First-principles data

According to LDA, MnPtSb (P42/mmc, no. 131) (remark: doubtful) has a density of states within about 0.4 eV of the Fermi level of 0.519 states/eV per atom.
At the PBEsol level, MnFePtCo (Pmmm, no. 47) (biaxial ε_∥ = -1%, (100) plane) shows a density of states within about 0.4 eV of the Fermi level of 1.174 states/eV per atom and a largest spin moment on one atom of 2.641 μB.